Computed values

Crystal; Space group; System; Method; Remark; Result
decomposition of surface-bound CH₂CHCHCHCHCHCC to surface-bound CHCHCHCHCHCHCC and hydrogen adatom on Cu(111); -; -; rev-vdW-DF2; this method missed its lab check; forward activation barrier from the adsorbed reactant 1.38 eV
β-Si₃N₄; P6₃/m, hexagonal; Pt on the Si site, charge +1, spin 1/2, about Cs symmetry, nucleus: Si with 4 N at 1.72 to 1.75 Å, 2.98 Å from the atom with the most spin, mean of 2 alike; HSE06; the isotropic part lacks core polarization; "isotropic hyperfine interaction with the ²⁹Si nucleus -6.02 MHz; A_dip(²⁹Si) (A∥ = A_iso + 2A_dip) -0.83 MHz"